Simulation summary

According to r²SCAN+rVV10, KYCuS3 in P2_1/m, no. 11 has a reflectance (450 nm) of 14 %, a reflectance (550 nm) of 13 %, a reflectance (633 nm) of 13 % and a reflectance (650 nm) of 13 %.